Calculated properties

amorphous SiO2 with 4.1 OH per nm², methoxo(methyl)bis(methylcyclopentadienyl)hafnium adsorbed on a full inhibitor layer of acetic acid (bound by AcOH + OH* → C2H3O2* + H2O; 3.4 per nm²), 1.45 nm² cell by transition-state theory on ωB97M-V//r2SCAN+rVV10 (remark: not checked against measurements; one patch of a glass that a learned potential made; the slab has a lower form; with estimated vibrations) -> Arrhenius activation energy for molecular desorption (250 °C) 0.86 eV, log10(k<sub>des</sub>/s⁻¹) for molecular desorption at 150 °C 8.4, log10(k<sub>des</sub>/s⁻¹) for molecular desorption at 250 °C 10.4, log10(k<sub>des</sub>/s⁻¹) for molecular desorption at 350 °C 11.7
amorphous Si3N4 with 4.3 NH2 and 4.3 NH per nm², ethanol adsorbed, 1.16 nm² cell by transition-state theory on ωB97M-V//r2SCAN+rVV10 (remark: not checked against measurements; one patch of a glass that a learned potential made; the slab has a lower form) -> Arrhenius activation energy for molecular desorption (250 °C) 0.74 eV, log10(k<sub>des</sub>/s⁻¹) for molecular desorption at 150 °C 7.8, log10(k<sub>des</sub>/s⁻¹) for molecular desorption at 250 °C 9.5, log10(k<sub>des</sub>/s⁻¹) for molecular desorption at 350 °C 10.6, log10(k<sub>des</sub>/s⁻¹) for molecular desorption at 450 °C 11.4
bare tungsten(110), H2 adsorbed on a full inhibitor layer of aniline (bound by aniline → C6H6N* + ½ H2; 2.0 per nm²), 1.48 nm² cell by transition-state theory on r2SCAN+rVV10 (remark: this method missed its lab check on layers' densities and losses; includes a rearrangement of the surface; the adsorbed molecule has a nearly broken bond) -> Arrhenius activation energy for molecular desorption (250 °C) 0.36 eV, log10 of the prefactor of molecular desorption in s⁻¹ at 250 °C 15.3, log10(k<sub>des</sub>/s⁻¹) for molecular desorption at 150 °C 11.0, log10(k<sub>des</sub>/s⁻¹) for molecular desorption at 250 °C 11.8, log10(k<sub>des</sub>/s⁻¹) for molecular desorption at 350 °C 12.4, log10(k<sub>des</sub>/s⁻¹) for molecular desorption at 450 °C 12.8
amorphous HfO2 with 6.7 OH per nm², tetrakis(ethylmethylamido)hafnium adsorbed on a full inhibitor layer of trimethoxy(propyl)silane (bound by Si(nPr)(OMe)3 + H* → SiC5H13O2* + CH4O; 2.5 per nm²), less one molecule per cell,, 1.19 nm² cell by transition-state theory on optB88-vdW//r2SCAN+rVV10 (remark: not checked against measurements; crowded by its periodic images; one patch of a glass that a learned potential made; with estimated vibrations) -> Arrhenius activation energy for molecular desorption (250 °C) 1.22 eV, log10(k<sub>des</sub>/s⁻¹) for molecular desorption at 150 °C 5.9, log10(k<sub>des</sub>/s⁻¹) for molecular desorption at 250 °C 8.7, log10(k<sub>des</sub>/s⁻¹) for molecular desorption at 350 °C 10.6
amorphous Al2O3 with 7.2 OH per nm², Mo(CO)6 adsorbed on a full inhibitor layer of benzotriazole (bound by benzotriazole + OH* → C6H4N3* + H2O; 3.6 per nm²), less one molecule per cell,, 1.11 nm² cell by transition-state theory on rev-vdW-DF2//r2SCAN+rVV10 (remark: not checked against measurements; one patch of a glass that a learned potential made; the slab has a lower form; with estimated vibrations) -> Arrhenius activation energy for molecular desorption (250 °C) 0.41 eV, log10(k<sub>des</sub>/s⁻¹) for molecular desorption at 150 °C 11.5, log10(k<sub>des</sub>/s⁻¹) for molecular desorption at 250 °C 12.4, log10(k<sub>des</sub>/s⁻¹) for molecular desorption at 350 °C 13.1